Simulation summary

When atomic F adsorbed on Si-terminated tetragonal WSi2(112) precovered with 16.9 F per nm² (1.24 nm² cell) is calculated with rev-vdW-DF2 (remark: the surface itself rearranges; the layer rearranges into a lower form than its reference; the layer has a lower arrangement that the search missed; may include a further rebuilding of the surface), the minimum adsorbate–surface F–Si distance is 1.58 Å.